Computed values

* bare RuAl(110), ordered monolayer of the thiol C11H24OS (R-SH → RS* + ½ H2, R = 11-hydroxyundecyl), 3.99 molecules per nm², 1 per cell: BEEF-vdW on rev-vdW-DF2 geometries (remark: this kind of calculation missed its lab check; r2SCAN+rVV10's magnetism here may be an artefact; such changes were mostly too negative) change in work function after coating (Δφ) -1.05 eV
* clean Al(111), ordered monolayer of the thiol C12H23F3S (R-SH → RS* + ½ H2, R = 12,12,12-trifluorododecyl), areal density 4.15 nm⁻², 2-molecule supercell: rev-vdW-DF2 (remark: this kind of calculation missed its lab check; such changes were mostly too negative; a thicker slab binds a little more weakly) change in work function after coating (Δφ) 0.89 eV